Calculated properties

PBE gives hexagonal NiZrSi in P-62m a net magnetic moment of 0.00 μB/atom.